DFT results

Si self-diffusion along the Σ5 (001) twist grain boundary in diamond-cubic Si, charge state 0
functional: DD-PBE0
remark: not checked against measurements; not relaxed in its magnetic state
change in diffusion activation energy from bulk to boundary (direction of lowest activation energy): -0.88 eV

Si diffusion along the (10-12)[1-210] symmetric tilt grain boundary in hcp Ru
functional: r²SCAN
remark: this method missed its lab check; may depend on the cell's width
change in diffusion activation energy from bulk to boundary (direction of lowest activation energy): -0.90 eV
effective boundary activation energy with segregation, Q_gb + E_seg, minus the bulk activation energy (lowest-Q direction): -1.97 eV